Simulation summary

[derived from AMSET without the carriers' screening of phonons (r2SCAN's bands fitted to HSE06's, with spin-orbit coupling), and from the phonons' Boltzmann equation (r2SCAN)] MgCd2ZnSb4 (space group Pc), temperature: 300: peak figure of merit with holes at 600 K for the lattice scaled from 300 K = 0.79
[derived from AMSET without the carriers' screening of phonons (r2SCAN's bands fitted to HSE06's, with spin-orbit coupling), and from the phonons' Boltzmann equation (r2SCAN)] In2SiTe (space group I-42d), temperature: 300: peak figure of merit with holes at 600 K for the lattice scaled from 300 K = 0.39
[derived from AMSET without the carriers' screening of phonons (r2SCAN's bands fitted to HSE06's, with spin-orbit coupling), and from the phonons' Boltzmann equation (r2SCAN+rVV10)] CaPb4Se5 (space group I4/m), temperature: 600, bands: hse06, carriers: holes, doping: 19: peak figure of merit with holes at 600 K for the lattice scaled from 300 K = 0.99
[derived from AMSET without the carriers' screening of phonons (r2SCAN's bands fitted to HSE06's, with spin-orbit coupling), and from the phonons' Boltzmann equation (r2SCAN+rVV10)] LaPtRh3SbTe3Y3 (space group R3m), temperature: 600, bands: hse06, carriers: holes, doping: 19: peak figure of merit with holes at 600 K for the lattice scaled from 300 K = 1.06
[derived from AMSET without the carriers' screening of phonons (r2SCAN's bands fitted to HSE06's, with spin-orbit coupling), and from the phonons' Boltzmann equation (r2SCAN)] GeN2SeSr6 (space group Pmn2_1), temperature: 300: peak figure of merit with holes at 600 K for the lattice scaled from 300 K = 0.26
[derived from AMSET without the carriers' screening of phonons (r2SCAN's bands fitted to HSE06's, with spin-orbit coupling), and from the phonons' Boltzmann equation (r2SCAN+rVV10)] KLaPb4Se6 (space group I4_1/amd), temperature: 300: peak figure of merit with holes at 600 K for the lattice scaled from 300 K = 0.64
[derived from AMSET without the carriers' screening of phonons (r2SCAN's bands fitted to HSE06's, with spin-orbit coupling), and from the phonons' Boltzmann equation (r2SCAN)] Cu2SSiTe3Zn (space group Cm): peak figure of merit with holes at 600 K for the lattice scaled from 300 K = 0.28
[derived from AMSET without the carriers' screening of phonons (r2SCAN's bands fitted to HSE06's, with spin-orbit coupling), and from the phonons' Boltzmann equation (r2SCAN+rVV10)] CuAuGaAlTe4 (space group I-4), temperature: 600, bands: hse06, carriers: holes, doping: 19: peak figure of merit with holes at 600 K for the lattice scaled from 300 K = 1.03
[derived from AMSET without the carriers' screening of phonons (r2SCAN's bands fitted to HSE06's, with spin-orbit coupling), and from the phonons' Boltzmann equation (r2SCAN+rVV10)] chalcopyrite AgInS2, temperature: 600, bands: hse06, carriers: holes, doping: 19: peak figure of merit with holes at 600 K for the lattice scaled from 300 K = 0.93
[derived from AMSET without the carriers' screening of phonons (r2SCAN's bands fitted to HSE06's, with spin-orbit coupling), and from the phonons' Boltzmann equation (r2SCAN)] RaTaNbSe4 (space group Pbcm), temperature: 300: peak figure of merit with holes at 600 K for the lattice scaled from 300 K = 0.5
[derived from AMSET without the carriers' screening of phonons (r2SCAN's bands fitted to HSE06's, with spin-orbit coupling), and from the phonons' Boltzmann equation (r2SCAN)] Cu3GaHgSiTe8Zn2 (space group P2): peak figure of merit with holes at 600 K for the lattice scaled from 300 K = 0.69
[derived from AMSET without the carriers' screening of phonons (r2SCAN's bands fitted to HSE06's, with spin-orbit coupling), and from the phonons' Boltzmann equation (r2SCAN+rVV10)] AsGaGe2Te6 (space group R3), temperature: 300: peak figure of merit with holes at 600 K for the lattice scaled from 300 K = 0.89
[derived from AMSET without the carriers' screening of phonons (r2SCAN's bands fitted to HSE06's, with spin-orbit coupling), and from the phonons' Boltzmann equation (r2SCAN+rVV10)] Ag3TaTe4 (space group P-43m), temperature: 300: peak figure of merit with holes at 600 K for the lattice scaled from 300 K = 0.87
[derived from AMSET without the carriers' screening of phonons (r2SCAN's bands fitted to HSE06's, with spin-orbit coupling), and from the phonons' Boltzmann equation (r2SCAN+rVV10)] CuMgInTe3 (space group Cm): peak figure of merit with holes at 600 K for the lattice scaled from 300 K = 0.29
[derived from AMSET without the carriers' screening of phonons (r2SCAN's bands fitted to HSE06's, with spin-orbit coupling), and from the phonons' Boltzmann equation (r2SCAN)] AsHgP (space group Pna2_1), temperature: 300: peak figure of merit with holes at 600 K for the lattice scaled from 300 K = 1.65
[derived from AMSET without the carriers' screening of phonons (r2SCAN's bands fitted to HSE06's, with spin-orbit coupling), and from the phonons' Boltzmann equation (r2SCAN+rVV10)] SbScTe3 (space group C2/c), temperature: 300: peak figure of merit with holes at 600 K for the lattice scaled from 300 K = 0.62